Computed values

| Crystal | Symmetry | Case | Method | Remark | Result |
|---|---|---|---|---|---|
| orthorhombic Cd2Hg2ZnS5 (cadmium mercury zinc sulfide) | Imm2, orthorhombic | - | revPBE+D3 | - | directionally averaged hole effective mass (harmonic mean) 0.242 m_e |
| triclinic In2AlGa5O12 (indium aluminum gallium oxide) | P1, triclinic | - | GGA-PBEsol | doubtful | directionally averaged hole effective mass (harmonic mean) 3.463 m_e |
| tetragonal SrTiO3 | I4/mcm, tetragonal | - | GGA-PBE | doubtful | directionally averaged hole effective mass (harmonic mean) 1.235 m_e |
| rhombohedral ZrNI | R-3m, rhombohedral | nanosheet, 1 layer | optB88-vdW | - | directionally averaged hole effective mass (harmonic mean) 0.505 m_e |
| monoclinic PbGe3STe3 | Pm, monoclinic | - | LDA | - | directionally averaged hole effective mass (harmonic mean) 0.697 m_e |
| MnSb2F12 | P-1 | sheet, 1 layer | r2SCAN+rVV10 | doubtful | directionally averaged hole effective mass (harmonic mean) 4.210 m_e |
| Ga3AlN4 | Cm | - | r²SCAN | - | directionally averaged hole effective mass (harmonic mean) 0.605 m_e |
| monoclinic WMoSe4 (tungsten molybdenum selenide) | C2/m, monoclinic | nanosheet, 2 layers | vdW-DF-C09 | - | directionally averaged hole effective mass (harmonic mean) 1.357 m_e |
| orthorhombic In2SeS | Pmn21, orthorhombic | - | GGA-PBE | - | directionally averaged hole effective mass (harmonic mean) 0.660 m_e; Voigt–Reuss–Hill shear modulus 14.23 GPa; Young's modulus E in the Hill approximation 33.63 GPa; Poisson's ratio νH in the Hill approximation 0.181; longitudinal wave speed cL in a polycrystal 2.674 km s⁻¹ |
| CdZn3Se2Te2 | Cmm2 | - | PBE+D3 | - | directionally averaged hole effective mass (harmonic mean) 0.189 m_e |
| Mo2TeSSe2 | - | nanosheet | r²SCAN | - | directionally averaged hole effective mass (harmonic mean) 0.616 m_e; mixing energy relative to isostructural MoSSe and MoTeSe sheets 1.887 meV atom⁻¹ |
| rhombohedral InAlO3 (indium aluminum oxide) | R3c, rhombohedral | - | RPBE | doubtful | directionally averaged hole effective mass (harmonic mean) 2.763 m_e |
| In3Ga3Al2N8 | Cm | - | LDA | - | directionally averaged hole effective mass (harmonic mean) 0.381 m_e |
| orthorhombic GeS | Pnma | sheet, 3 layers | r²SCAN | doubtful | directionally averaged hole effective mass (harmonic mean) 1.910 m_e |
| tetragonal AuBr (gold bromide) | P42/ncm, tetragonal | - | LDA | - | directionally averaged hole effective mass (harmonic mean) 0.939 m_e |
| ScInO3 | R3c | - | revPBE | - | directionally averaged hole effective mass (harmonic mean) 1.894 m_e |
| rhombohedral RbKH2 (rubidium potassium hydride) | R-3m, rhombohedral | - | GGA-PBE | doubtful | directionally averaged hole effective mass (harmonic mean) 1.042 m_e |
| Ga2AlPAs2 | P3m1 | - | PBEsol+D3 | - | directionally averaged hole effective mass (harmonic mean) 0.150 m_e |
| InGa2Sb3 | Cm | - | r²SCAN | doubtful: the gap is so narrow that the bands may be inverted | directionally averaged hole effective mass (harmonic mean) 0.041 m_e |
| vacancy-ordered double perovskite Cs2PtCl6 | - | - | r²SCAN | - | directionally averaged hole effective mass (harmonic mean) 3.629 m_e; highest zone-center phonon frequency of the computed cell 330.6 cm⁻¹ |
| monoclinic Sb4SeTe5 | P2/m, monoclinic | nanosheet, 1 layer | RPBE+D3 | - | directionally averaged hole effective mass (harmonic mean) 0.745 m_e |
| rhombohedral Na2ReI6 (sodium rhenium iodide) | R-3, rhombohedral | - | LDA | - | directionally averaged hole effective mass (harmonic mean) 1.912 m_e; maximum local spin moment 2.050 μ_B |
| monoclinic CsAg2Cl2Br | P21/m, monoclinic | - | GGA-PBE | doubtful | directionally averaged hole effective mass (harmonic mean) 1.845 m_e |
| tetragonal InGaTe5 (indium gallium telluride) | I-4, tetragonal | - | GGA-PBEsol | - | directionally averaged hole effective mass (harmonic mean) 0.287 m_e; Voigt–Reuss–Hill shear modulus 17.05 GPa; Young's modulus E in the Hill approximation 40.25 GPa; highest zone-center phonon frequency of the computed cell 207.8 cm⁻¹; mixing energy relative to Ga2Te5 and In2Te5 in the I4/m structure 4.806 meV atom⁻¹; Poisson's ratio νH in the Hill approximation 0.180 |